First-principles data

monoclinic Ga₂O₃ (averaged over directions) was studied in HSE06 (partly with r2SCAN force constants) + Boltzmann transport (3- and 4-phonon scattering) (remark: not checked against measurements), where its κph at room temperature for monoisotopic material equals 16.4 W m-1 K-1.
Bi on C's site in 3C-SiC (F-43m) (charge +1, no free-carrier scattering, 1e20 defects/cm³) was studied in HSE06 (partly with r2SCAN force constants) + T-matrix and Boltzmann transport (remark: the same calculation in r2SCAN missed its lab check on dopants that give free carriers; the defect's scattering is probably a little low), where its lattice thermal conductivity κL at room temperature including only the force-constant perturbation of the defect equals 314 W m-1 K-1.
A C atom occupying an Al lattice site (CAl) in 2H-AlN (charge +1, no free-carrier scattering, 1e20 defects/cm³) was studied in r2SCAN + T-matrix and Boltzmann transport (remark: this method missed its lab check on dopants that give free carriers; the defect's scattering is probably a little low), where its lattice thermal conductivity perpendicular to the c axis at room temperature equals 252 W m-1 K-1 and its κph(300 K) along c equals 230 W m-1 K-1.
Within PBEsol (partly with r2SCAN force constants) + T-matrix and Boltzmann transport, a Sb atom occupying an Al lattice site (SbAl) in alpha-Al₂O₃ (charge -2, Sb relaxed off the site, no free-carrier scattering, 1e20 defects/cm³, averaged over directions) (remark: the same calculation in r2SCAN missed its lab check on dopants that give free carriers; may not be converged in the phonon mesh; the change in the bonds probably reaches beyond the atoms calculated) is found to have a lattice thermal conductivity at room temperature with defect scattering from the mass difference only of 28.0 W m-1 K-1.
Within HSE06 (partly with r2SCAN force constants) + T-matrix and Boltzmann transport, a H interstitial defect (Hᵢ) in cubic diamond (C) (charge -1, no free-carrier scattering) (remark: the same calculation in r2SCAN missed its lab check on dopants that give free carriers; from a small supercell, whose images affect the defect strongly) is found to have a phonon thermal conductivity at room temperature and a defect density of 1 × 10¹⁷ cm⁻³ of 2610 W m-1 K-1, a lattice component of the thermal conductivity at room temperature with 1 × 10¹⁸ defects per cm³ of 2550 W m-1 K-1, a lattice heat conductivity for 1 × 10¹⁹ defects per cubic centimeter at room temperature of 2170 W m-1 K-1, a lattice thermal conductivity at room temperature for a defect concentration of 1 × 10²⁰ cm⁻³ of 1190 W m-1 K-1 and a lattice thermal conductivity at room temperature for a defect concentration of 1 × 10²¹ cm⁻³ of 470 W m-1 K-1.
A vacancy on Hf's site in monoclinic HfO2 (P21/c) (charge -4, no free-carrier scattering, 1e20 defects/cm³, averaged over directions) was studied in PBEsol (partly with r2SCAN force constants) + T-matrix and Boltzmann transport (remark: the same calculation in r2SCAN missed its lab check on dopants that give free carriers; the defect's scattering is probably a little low; the change in the bonds probably reaches beyond the atoms calculated; the host's anharmonic force constants fit less well than usual; a lower structure may have been missed; this charge state may not be the stable one), where its κL (300 K, boundary MFP 20 nm) equals 3.97 W m-1 K-1, its κL (300 K, boundary MFP 100 nm) equals 5.41 W m-1 K-1 and its κL (300 K, boundary MFP 1000 nm) equals 7.15 W m-1 K-1.
Within r2SCAN + T-matrix and Boltzmann transport, P on N's site in beta-Si3N4 (P63/m) (6h N site, charge +1, 1 unpaired electron, no free-carrier scattering, 1e20 defects/cm³, averaged over directions) (remark: this method missed its lab check on dopants that give free carriers; leaves out scattering by the defect's spin or reorientation; this method makes the pure crystal's conductivity far too high) is found to have a lattice thermal conductivity at room temperature with defect scattering from the mass difference only of 166 W m-1 K-1.
A Sc atom occupying a Ga lattice site (ScGa) in ZnInGaO₄ (zinc indium gallium oxide) (R3m, No. 160) (ordered model, neutral, 1e20 defects/cm³) was studied in PBEsol (partly with r2SCAN force constants) + T-matrix and Boltzmann transport (remark: the same calculation in r2SCAN missed its lab check; the real, disordered material conducts heat much less well), where its lattice thermal conductivity perpendicular to the c axis at room temperature equals 24.9 W m-1 K-1 and its κph(300 K) along c equals 18.3 W m-1 K-1.